Rb2UF8 [Imm2, orthorhombic] | hybrid DFT (HSE06) | calculated least direct gap 4.67 eV | calculated band gap with spin-orbit coupling 4.07 eV | calculated least direct gap with spin-orbit coupling 4.07 eV
NiZn2Ga [P6_3/mmc, hexagonal] | DFT (r2SCAN) | energy of formation -0.2 eV per atom
WIr8 [I4/mmm, tetragonal] | DFT (r2SCAN) | states at the Fermi level per eV per atom of its element (W 5d) 0.25 | states at the Fermi level per eV per atom of its element (Ir 5d) 0.67
K3BeH5 [I4/mcm, tetragonal] | DFT (r2SCAN) | volume 16 Å³ per atom
V2Rh9Cu [P4/mmm] | DFT (r2SCAN) | field gradient Vzz (V) 0.15 ×10²¹ V/m² | field gradient's asymmetry (V) 0.00 | quadrupole coupling size (V) 0.187 MHz | highest NQR line (V) 0.040 MHz | field gradient Vzz (Cu) 1.27 ×10²¹ V/m² | field gradient's asymmetry (Cu) 0.00
Sc2Mg [I4/mmm, tetragonal] | DFT (r2SCAN) | magnetisation 0.18 T | spin polarisation at Fermi level -25 %
Rb3CePr2Se6 [C2/m, monoclinic] | r2SCAN+rVV10 | electrons per atom (filled shells, Rb 4p) 6.0 | band centre from the valence band top (filled shells, Rb 4p) -11.62 eV | electrons per atom (filled shells, Ce 5d) 1.7 | electrons per atom (filled shells, Ce 4f) 1.2 | band centre from the valence band top (filled shells, Ce 4f) -0.21 eV | electrons per atom (filled shells, Pr 5d) 1.8
BaCaPd10 [Pmmm] | DFT (r2SCAN) | states at the Fermi level 0.90 per eV per atom
Pt2GaSn [Pnma, orthorhombic] | DFT (r2SCAN) | nearest neighbours (Pt–Ga) 2.59 Å | nearest neighbours (Pt–Sn) 2.72 Å
UFe8Al4 [I4/mmm, tetragonal] | DFT (r2SCAN) | interband ε2 (0.5 eV) 89 | interband ε2 (0.75 eV) 70 | interband ε2 (1 eV) 52 | interband ε2 (1.25 eV) 39 | interband ε2 (1.5 eV) 36 | interband ε2 (2 eV) 21
Sc6SbAs3S2 [C2/m] | DFT (r2SCAN) | states at the Fermi level 0.31 per eV per atom
LaPaTe4 [P2_1/m, monoclinic] | r2SCAN+rVV10 | nearest neighbours (Pa–Te) 3.07 Å | nearest neighbours (Te–Te) 3.10 Å | nearest neighbours (La–Te) 3.19 Å
Cu6AuZn12 [R-3, rhombohedral] | DFT (r2SCAN) | field gradient Vzz (Cu) 0.70 ×10²¹ V/m² | field gradient's asymmetry (Cu) 0.76 | quadrupole coupling size (Cu) 3.72 MHz | highest NQR line (Cu) 2.03 MHz
SrAu5 [F-43m] | DFT (r2SCAN) | calculated band gap with spin-orbit coupling 0.00 eV
DyVB4 [Pbam, orthorhombic] | DFT (r2SCAN) | volume 10 Å³ per atom
Sr5As4 [Cmce, orthorhombic] | r2SCAN+rVV10 shifted to the HSE06 gap | refractive index at 589 nm (along a) 3.12 | refractive index at 589 nm (along b) 3.10 | refractive index at 589 nm (along c) 3.25
Hf4Ir7Si6 [Im-3m, cubic], iridium-193 Mössbauer spectra | DFT (r2SCAN) | mean isomer shift against Ir metal 0.02 mm/s
BaPtPuS3 [Cmcm] | DFT (r2SCAN) | hole mass (along a) 1.1 m_e | hole mass (along b) 3.2 m_e | hole mass (along c) 5.3 m_e
Ag2MgSnTe4 [I-42m, tetragonal] | r2SCAN+rVV10 | distance to the next valence band 0.00 eV
InCr(BO3)2 [R-3, rhombohedral] | r2SCAN+U | mean Bader basin volume (In) 11.3 Å³ | mean Bader basin volume (Cr) 7.7 Å³ | mean Bader basin volume (B) 1.5 Å³ | mean Bader basin volume (O) 12.3 Å³
SrIrZn2 [Cmcm, orthorhombic] | DFT (r2SCAN) | states at Fermi level with spin-orbit coupling 0.58 per eV per atom
CaEuAuAs [F-43m, cubic] | hybrid DFT (HSE06) | calculated band gap 0.2 eV
C19H14O2 [P-1] | r2SCAN+rVV10 | nearest neighbours (H–O) 0.97 Å | nearest neighbours (C–H) 1.08 Å | nearest neighbours (C–O) 1.37 Å | nearest neighbours (C–C) 1.38 Å
AgSc5Se8 [F-43m, cubic] | r2SCAN+rVV10 | mean Bader basin volume (Ag) 23.1 Å³ | mean Bader basin volume (Sc) 11.2 Å³ | mean Bader basin volume (Se) 33.9 Å³